alpha-quartz silicon(IV) oxide (P3$_{2}$21), B substituting for Si neighboring C substituting for O, charge 0, spin 1/2, about C1 symmetry, nucleus: O with 1 B at 1.36 Å and 1 Si at 1.62 Å, 2.55 Å from the atom with the most spin by HSE06 => isotropic ¹⁷O hyperfine coupling a -8.52 MHz, axial ¹⁷O hyperfine coupling b (A∥ = a + 2b) -3.46 MHz, quadrupole coupling eQVzz/h of ¹⁷O -5.31 MHz, field-gradient asymmetry η 0.60, net spin on the atom (in its Voronoi cell) 0.019 electrons, net s spin on the atom (in its PAW sphere) 0.001 electrons
m-hafnium dioxide, Mo substituting for Hf, charge -1, spin 3/2, about C1 symmetry, nucleus: O with 3 Hf at 2.08 to 2.13 Å, 2.69 Å from the atom with the most spin by HSE06 => isotropic ¹⁷O hyperfine coupling a -11.3 MHz, axial ¹⁷O hyperfine coupling b (A∥ = a + 2b) -1.83 MHz, quadrupole coupling eQVzz/h of ¹⁷O 1.79 MHz, field-gradient asymmetry η 0.38, net spin on the atom (in its Voronoi cell) 0.051 electrons, net s spin on the atom (in its PAW sphere) 0.004 electrons